{"compound": "Sc2In3N5 (scandium indium nitride)", "space_group": "Imm2, #44", "method": "DD-r²SCANH", "calculated Eg [eV]": 2.20}
{"compound": "Y2LuCrO (yttrium lutetium chromium oxide)", "space_group": "P4/mmm, #123", "system": "at 15 GPa", "method": "PBEsol+DMFT", "calculated Eg [eV]": 0.00}
{"compound": "ZnO (zinc oxide)", "space_group": "P42/mnm, #136", "method": "rSCAN", "calculated Eg [eV]": 1.21, "expt.": "ZnO (P63mc): band gap 3.44 eV"}
{"compound": "Y-Sc-Zn compound YScZn6", "space_group": "P4/mmm, #123", "method": "r2SCAN", "calculated Eg [eV]": 0.00}